DFT results

InAg4Ge [P-6m2, no. 187]
functional: BLYP
density of states within about 0.2 eV of the Fermi level: 0.328 states/eV per atom

MgLu2In [Fm-3m]
functional: r2SCAN+rVV10
density of states within about 0.2 eV of the Fermi level: 0.614 states/eV per atom
mean Fermi velocity: 4.217 10⁵ m/s
shear modulus (Hill average): 28.80 GPa
Young's modulus (Hill average): 75.04 GPa
elastic constant C11: 72.84 GPa
elastic constant C12: 58.75 GPa

GePbCSn [P3m1]
functional: DFT-PBE
remark: doubtful
density of states within about 0.2 eV of the Fermi level: 0.249 states/eV per atom

V2InC [P63/mmc], +3% uniaxial strain along [1-100]
functional: DFT-PBEsol
density of states within about 0.2 eV of the Fermi level: 0.685 states/eV per atom
energy relative to the unstrained cell: 9.808 meV/atom
uniaxial stress, positive in tension: 7.744 GPa

Ti2ZrTaN4 [C2/m, no. 12], lattice parameters set to HfZrTi2N4 values
functional: DFT-PBEsol
density of states within about 0.2 eV of the Fermi level: 0.418 states/eV per atom

InGaO3 [R3m]
functional: DFT-PBE
remark: doubtful
density of states within about 0.2 eV of the Fermi level: 0.089 states/eV per atom

Al2Ta [Cmmm, no. 65], lattice parameters set to TaZn2 values
functional: DFT-PBEsol
density of states within about 0.2 eV of the Fermi level: 0.450 states/eV per atom

PbSiCSn [Pmm2, no. 25]
functional: r2SCAN+rVV10
density of states within about 0.2 eV of the Fermi level: 0.248 states/eV per atom
mean Fermi velocity: 9.467 10⁵ m/s